PBEsol on HSE06 geometries predicts that Ba on Hf's site next to a vacancy of O in monoclinic HfO2 (P21/c) (charge -1, spin 1/2, on the O site with 3 Hf at a mean 2.08 Å, about C1 symmetry, nucleus: O with 4 Hf at 2.07 to 2.25 Å, 5.52 Å from the atom with the most spin) has an isotropic ¹⁷O HFCC of -8.26 MHz, an axial component of the ¹⁷O hyperfine tensor, (A∥ − A_iso)/2 of -1.45 MHz and a Voronoi atomic spin population ρ of 0.011 electrons.
HSE gives the (Mg_Al–Ge_Al) defect complex in alpha-aluminum(III) oxide (#167) (charge +1, spin 1/2, about C1 symmetry, nucleus: O with 4 Al at 1.86 to 1.97 Å, 2.45 Å from the atom with the most spin) (remark: HSE06, which gave the structure, may spread the hole too far) an isotropic ¹⁷O HFCC of -9.13 MHz, an axial component of the ¹⁷O hyperfine tensor, (A∥ − A_iso)/2 of -13.7 MHz, a ¹⁷O quadrupole coupling constant of 2.58 MHz, an asymmetry parameter η of 0.53, a Voronoi atomic spin population ρ of 0.076 electrons and a local s-channel spin population (PAW-sphere projection) of 0.002 electrons.